Simulation summary

* Pt(001)/P4mm-PbZr0.5Ti0.5O3(001)/Pt(001) junction in short circuit, 16 cation planes thick, ending in (Zr,Ti)O2 below and PbO above, ordered alloy, fcc Pt strained to fit the film, abrupt single-domain model, polarized toward the top interface, at the interface that the polarization points away from: r2SCAN+rVV10 (remark: not checked against measurements) number of contacts from film Ti to electrode Pt, normalized by interface area 12.6 per nm², shortest contact distance between film Ti and electrode Pt atoms 3.14 angstrom, mean interfacial bond length between film Ti and electrode Pt 3.15 angstrom